First-principles data

MnP-type FeP, non-spin-polarized
functional: r2SCAN
ρ_calc: 6.52 g cm⁻³
cohesive energy per atom: 4.40 eV/atom
DOS(E_F): 0.859 per eV per atom
expt.: FeP (orthorhombic, Pnma): density = 6.07 g/cm³

AgKTe (space group No. 129)
functional: r2SCAN
ρ_calc: 4.97 g cm⁻³
E_hull (compound itself excluded from the hull): 26 meV/atom
cohesive energy per atom: 2.74 eV/atom

VCrO3 (space group No. 13)
functional: r2SCAN+U
ρ_calc: 5.04 g cm⁻³
E_hull (compound itself excluded from the hull): 7 meV/atom

BiAgNa2 (space group No. 216), non-spin-polarized
functional: r2SCAN
ρ_calc: 6.38 g cm⁻³
cohesive energy per atom: 2.14 eV/atom
DOS(E_F): 0.008 per eV per atom

RbPF6 (space group No. 58)
functional: PBE
ρ_calc: 2.88 g cm⁻³
E_hull (compound itself excluded from the hull): -183 meV/atom
cohesive energy per atom: 4.18 eV/atom

In2AuNi3Mn2 (space group No. 115)
functional: r2SCAN
ρ_calc: 10.04 g cm⁻³
cohesive energy per atom: 3.77 eV/atom
DOS(E_F): 0.419 per eV per atom

TcKAs (space group No. 129)
functional: r2SCAN
ρ_calc: 4.03 g cm⁻³
E_hull (compound itself excluded from the hull): 61 meV/atom
cohesive energy per atom: 3.67 eV/atom
DOS(E_F): 0.55 per eV per atom

BeLiSbF6 (space group No. 4)
functional: r2SCAN
ρ_calc: 3.56 g cm⁻³
E_hull (compound itself excluded from the hull): 58 meV/atom
cohesive energy per atom: 4.39 eV/atom